Calculated properties

r²SCAN gives the (130) surface of TcIr2 (space group Cmcm) a work function of 5.08 eV.

r²SCAN gives monoclinic CoHf2P(012) (space group P2_1/m) (no spin) a work function of 3.95 eV.

r²SCAN predicts that tetragonal dimolybdenum nitride(001) (space group I4_1/amd) has a work function of 3.67 eV. Experimentally, Mo2N (phase not stated) has a work function of 5.33 eV.

r²SCAN predicts that orthorhombic Zr3Hf5N2(010) (space group Ibam) has a work function of 3.79 eV.

r²SCAN predicts that orthorhombic Co3CaSi2(011) (space group Imma) has a work function of 2.74 eV.

r²SCAN gives the (111) surface of TaZn2Ga (space group P4/mmm) a work function of 4.71 eV.

r²SCAN gives orthorhombic Sn4Y5(100) (space group Cmce) a work function of 4.64 eV.

LDA gives monoclinic Hf5ScN5(010) (space group C2/m) a work function of 2.95 eV.

r²SCAN predicts that orthorhombic Co2CaSi3(111) (space group Cmcm) (no spin) has a work function of 3.46 eV.

r²SCAN gives hexagonal MnTaSi(120) (space group P-62m) a work function of 3.77 eV.

PBEsol gives orthorhombic PtHfSi(101) (space group Pnma) a work function of 3.97 eV.

r²SCAN predicts that cubic PbHo3N(211) (space group Pm-3m) has a work function of 2.82 eV.

r²SCAN gives orthorhombic Ti3Sc2Ge4(120) (space group Pnma) a work function of 3.95 eV.

PBEsol predicts that orthorhombic heptachromium tricarbide(110) (space group Pnma) (no spin) has a work function of 4.45 eV.

r²SCAN+rVV10 predicts that orthorhombic In3Hg8K3(012) (space group Immm) has a work function of 3.38 eV.

r²SCAN+rVV10 predicts that rhombohedral Cr2Nb2C3(0001) (space group R-3m) (no spin) has a work function of 4.39 eV.

r²SCAN gives the (203) surface of Ti2NbC3 (space group Pnma) a work function of 3.91 eV.

r²SCAN gives orthorhombic Cd2HgY(110) (space group Cmcm) a work function of 4.10 eV.

r²SCAN gives hexagonal Mn3ReNb2(10-10) (space group P6_3/mmc) a work function of 4.05 eV.

r²SCAN gives tetragonal CoTbC(101) (space group P4_2/mmc) a work function of 2.94 eV.

r²SCAN gives the (100) surface of Rh2HfIn (space group I4/mmm) a work function of 4.24 eV.

r²SCAN gives rhombohedral AuHf4C2N(01-18) (space group R-3m) a work function of 3.38 eV.

PBEsol gives the (210) surface of ScHf4TaGe4 (space group P4/m) a work function of 3.94 eV.

r²SCAN predicts that tetragonal TiZrAs(110) (space group I4/mmm) has a work function of 3.69 eV.

r²SCAN gives orthorhombic Zn3Pt4Ca2(101) (space group Cmce) a work function of 4.00 eV.

r²SCAN gives tetragonal Mo8W(321) (space group I4/mmm) a work function of 3.94 eV.

r²SCAN predicts that 2H-silver(0001) has a work function of 4.36 eV. Measurements on Ag (fcc, Fm-3m) find a work function of 4.26 eV.

r²SCAN predicts that orthorhombic Ti2Ge3Si(001) (space group Pmma) has a work function of 4.21 eV.

r²SCAN gives the (11-22) surface of CaZnSi (space group P-6m2) a work function of 3.82 eV.

r²SCAN predicts that MnP-type molybdenum monoarsenide(011) (space group Pnma) has a work function of 4.83 eV.

r²SCAN gives the (131) surface of CaCuSn3 (space group Cmmm) a work function of 3.98 eV.

r²SCAN+rVV10 predicts that hexagonal SnPt2Y(11-20) (space group P6_3/mmc) has a work function of 4.17 eV.